DFT results

Crystal  Space group  Case  Functional  Remark  Trap level E_t − E_v (2+/1+) [eV]  Trap depth E_c − E_t (2+/1+) [eV]  Trap level E_t − E_v (1+/0) [eV]  Trap depth E_c − E_t (1+/0) [eV]
BaZrO3  I4/mcm  missing O atom, crystallographic site 4a located at 0, 0, 0.25  r2SCAN with HSE06 band edges  further charges may be stable  3.40  1.30  4.25  0.45